DFT results

r2SCAN run on ZrNi₂Si₂ [I4/mmm, no. 139], As_Ni, on 1 of 10 sublattice sites finished: density of states within about 0.4 eV of the Fermi level = 0.426 states/eV per atom
r²SCAN+SOC run on VW₂GeSi₅ [I4mm, no. 107], Ta_V, on 1 of 4 sublattice sites (remark: doubtful: it includes the strain energy of another functional's geometry) finished: substitution energy = 0.17 eV
GAM run on Rb2NiH4 [I4/mmm], (100) surface, 8.8 Å film finished: electron affinity = 2.13 eV
HISS run on Ga₂S₃, Co_Ga (6-fold site) in a sheet, on 1 of 16 sublattice sites (remark: doubtful) finished: electron affinity = 4.43 eV
BEEF-vdW run on ZnCdHgO₃ [C2/m, no. 12] (remark: doubtful: the cell and its end members may not have kept one structure) finished: energy of mixing from Cd2HgO3 and Zn2HgO3 in the R-3m structure = 28.14 meV/atom
r2SCAN run on (010) Sr₂AuCu surface [P2₁/m, no. 11], film thickness 8.9 Å finished: density of states within about 0.2 eV of the Fermi level = 0.458 states/eV per atom
BLYP run on SrCuAs, (11-20) film, about 8 Å thick (on the ordered crystal's own axes) (remark: doubtful: the gap is so narrow that the bands may be crossed or inverted) finished: calculated smallest direct gap = 0.138 eV
HSE06 run on (11-20) CsScCdCl₆ surface [P312, no. 149], film thickness 6.7 Å finished: surface energy = 0.13 J/m2